First-principles data

When Na<sub>3</sub>VBr<sub>6</sub>(100) surface (C2) (6.7 Å film) is calculated with r2SCAN meta-GGA, the total magnetic moment per atom is 0.2 Bohr magnetons per atom. We ran HSE06 hybrid DFT on BaAg<sub>4</sub>Sb<sub>2</sub> (P4<sub>2</sub>/mnm) (remark: doubtful: it includes the strain energy of another functional's geometry) and found that its formation energy from the elements is -0.4 eV per atom. We ran DFT-LDA on the (110) surface of Cd2SnO4 (C2/m) (12.5 Å film) (remark: doubtful: it includes the strain energy of another functional's geometry) and found that its surface energy per unit area is 0.7 J/m2. When the (001) surface of CV2 (Pbcn) (7.5 Å film) is calculated with r2SCAN meta-GGA, the mean density of states in a window of roughly ±0.2 eV centred on E<sub>F</sub> is 0.559 states/eV per atom. When La<sub>2</sub>Rh<sub>2</sub>Pd(100) surface (Immm) (9.1 Å film) is calculated with HSE06 hybrid DFT, the mean density of states in a window of roughly ±0.2 eV centred on E<sub>F</sub> is 0.457 states/eV per atom. When FePt<sub>5</sub>(110) surface (P4/mmm) (7.7 Å film) is calculated with HSE06 hybrid DFT, the spin polarisation of the electronic states near the Fermi level is -6.06 % and the largest on-site spin moment is 3.741 μB. We ran TM on KAs (P2<sub>1</sub>2<sub>1</sub>2<sub>1</sub>) and found that its theoretical widest gap in the density of states around E<sub>F</sub> is 0.843 eV and its theoretical energy gap between occupied and unoccupied states is 0.843 eV. We ran HISS on a sheet of TaMo<sub>2</sub>S<sub>6</sub> (Cm) (1 layer) and found that its vacuum work function is 6.2 eV. We ran vdW-DF3-opt1 on a neutral Ge vacancy (site 3 of 3) in Sn<sub>3</sub>SiGe<sub>4</sub> (Amm2) (32-atom cell, from the pure elements) (remark: doubtful: it includes the strain energy of another functional's geometry) and found that its E<sub>form</sub> is 1.3 eV. We ran HSE06 hybrid DFT on Ba3In2O5Se (P4/mmm) and found that its theoretical band gap is 1.4 eV. When HgMoNiIr (I4/mmm) is calculated with optB88-vdW, the theoretical band gap is 0.0 eV. We ran HSE06 hybrid DFT on a neutral O vacancy (4-fold site) in indium titanate (Cmcm) (32-atom cell) and found that its theoretical widest gap in the density of states around E<sub>F</sub> is 2.452 eV and its theoretical energy gap between occupied and unoccupied states is 2.452 eV. When a neutral Ge-on-Cd antisite in Ag2CdGeTe4 (I-4) (32-atom cell) is calculated with LAK, the theoretical energy gap between occupied and unoccupied states is 0.235 eV. When Mg<sub>2</sub>Cd<sub>2</sub>S<sub>3</sub>Se (Pmmm) is calculated with r2SCAN meta-GGA, the formation energy from the elements is -1.1 eV per atom. When Fe<sub>3</sub>Pt<sub>2</sub>Pd (P4/mmm) is calculated with PBEsol+SOC, the mean density of states in a window of roughly ±0.2 eV centred on E<sub>F</sub> is 0.664 states/eV per atom, the largest on-site spin moment is 2.865 μB and the max. abs. orbital moment on a single atom is 0.061 μB. When Cd6SSeTe8Zn4 (P1) is calculated with mBEEF (remark: doubtful: it includes the strain energy of another functional's geometry), the formation energy from the elements is -0.6 eV per atom. We ran DFT (PBEsol) on the (010) surface of Ir2Al8Ge (C2/m) (21.4 Å film) and found that its surface energy per unit area is 1.4 J/m2. When CdHg<sub>2</sub>Se<sub>3</sub>(010) surface (Cc) (13.0 Å film) is calculated with HSE06 hybrid DFT, the theoretical band gap is 1.2 eV. We ran r²SCAN+D3(BJ) on HfS6SnTi (P1) and found that its V/N is 22 Å^3/atom. We ran HSE06 hybrid DFT on LiMnF<sub>4</sub>(010) surface (P2<sub>1</sub>/c) (4.6 Å film) and found that its surface energy per unit area is 0.3 J/m2. When ScIr6Si4 (P-6m2) is calculated with DFT (PBEsol), the mean density of states in a window of roughly ±0.4 eV centred on E<sub>F</sub> is 0.347 states/eV per atom. When Cu<sub>2</sub>Ru<sub>3</sub>O<sub>8</sub>(100) surface (C2/m) (4.7 Å film) is calculated with r²SCAN+rVV10 (remark: doubtful), the mean density of states in a window of roughly ±0.2 eV centred on E<sub>F</sub> is 0.440 states/eV per atom and the largest on-site spin moment is 1.154 μB. We ran HISS on Sc<sub>4</sub>Te<sub>4</sub>Se(110) surface (C2/m) (11.3 Å film) and found that its mean density of states in a window of roughly ±0.2 eV centred on E<sub>F</sub> is 0.347 states/eV per atom. We ran r2SCAN meta-GGA on Cu<sub>2</sub>HfS<sub>3</sub>(110) surface (C2/m) (10.8 Å film) and found that its EA is 4.4 eV.